Calculated properties

1. C [Fd3̄m], Mn at a substitutional site, total magnetic moment 2 μB for q = +1 and 1 μB for q = 0: DD-r2SCAN (+1/0) defect level above the top of the valence band 1.63 eV, (+1/0) defect level below the bottom of the conduction band 3.96 eV